Task: estimate the Boltzmann equation in r2SCAN result for TiRuTe (space group F-43m, No. 216) (temperature: 300).
Answer: isotropic average of the lattice thermal conductivity at 300 K at the r2SCAN level 19.5 W/mK

Q: What does Boltzmann equation in r2SCAN give for cubic ruthenium ditelluride (temperature: 300)?
A: The isotropic average of the lattice thermal conductivity at 300 K at the r2SCAN level is 17.04 W/mK.

Task: estimate the Boltzmann equation in r2SCAN result for YZnPS (space group P3m1, No. 156) (temperature: 300).
Answer: isotropic average of the lattice thermal conductivity at 300 K at the r2SCAN level 8.3 W/mK, κ<sub>lat</sub> along the lowest-conductivity axis (T = 300 K, BTE, r²SCAN) 7.53 W/mK, ratio of κ<sub>L</sub> in the most conductive direction to that in the least conductive at 300 K (Boltzmann transport, r²SCAN) 1.14, mean relative spectral width of the phonon modes at 300 K from Boltzmann transport theory at the r²SCAN level 1.8 % and r2SCAN BTE coherent share of κ<sub>lat</sub> at 300 K 1 %

Q: What does Boltzmann equation in r2SCAN give for SmVO<sub>4</sub> (samarium orthovanadate) (space group P2<sub>1</sub>/c, No. 14) (temperature: 300)?
A: The isotropic average of the lattice thermal conductivity at 300 K at the r2SCAN level is 2.32 W/mK, the κ<sub>lat</sub> along the lowest-conductivity axis (T = 300 K, BTE, r²SCAN) is 2.08 W/mK, the ratio of κ<sub>L</sub> in the most conductive direction to that in the least conductive at 300 K (Boltzmann transport, r²SCAN) is 1.24, the mean relative phonon linewidth at 300 K (r2SCAN) is 3.2 % and the r2SCAN BTE coherent share of κ<sub>lat</sub> at 300 K is 20 %.

Task: estimate the Boltzmann equation in r2SCAN result for rhodium sesquioxide(II) (temperature: 300).
Answer: isotropic average of the lattice thermal conductivity at 300 K at the r2SCAN level 48.35 W/mK, κ<sub>lat</sub> along the lowest-conductivity axis (T = 300 K, BTE, r²SCAN) 43.89 W/mK, ratio of κ<sub>L</sub> in the most conductive direction to that in the least conductive at 300 K (Boltzmann transport, r²SCAN) 1.18 and r2SCAN BTE coherent share of κ<sub>lat</sub> at 300 K 1 %

Q: What does Boltzmann equation in r2SCAN give for CsNa<sub>2</sub>TaO<sub>4</sub> (space group P3<sub>1</sub>21, No. 152) (temperature: 300)?
A: The isotropic average of the lattice thermal conductivity at 300 K at the r2SCAN level is 1.62 W/mK, the κ<sub>lat</sub> along the lowest-conductivity axis (T = 300 K, BTE, r²SCAN) is 1.61 W/mK, the ratio of κ<sub>L</sub> in the most conductive direction to that in the least conductive at 300 K (Boltzmann transport, r²SCAN) is 1.00, the mean relative spectral width of the phonon modes at 300 K from Boltzmann transport theory at the r²SCAN level is 3.2 % and the r2SCAN BTE coherent share of κ<sub>lat</sub> at 300 K is 17 %.

Q: What does Boltzmann equation in r2SCAN give for Th<sub>2</sub>CO<sub>2</sub> (space group P-3m1, No. 164) (temperature: 300)?
A: The isotropic average of the lattice thermal conductivity at 300 K at the r2SCAN level is 6.66 W/mK, the κ<sub>lat</sub> along the lowest-conductivity axis (T = 300 K, BTE, r²SCAN) is 6.59 W/mK, the ratio of κ<sub>L</sub> in the most conductive direction to that in the least conductive at 300 K (Boltzmann transport, r²SCAN) is 1.02, the mean relative phonon linewidth at 300 K (r2SCAN) is 2.5 % and the r2SCAN BTE coherent share of κ<sub>lat</sub> at 300 K is 4 %.

Task: estimate the Boltzmann equation in r2SCAN result for LuCuO<sub>2</sub> (space group R-3m, No. 166) (temperature: 300).
Answer: isotropic average of the lattice thermal conductivity at 300 K at the r2SCAN level 20.7 W/mK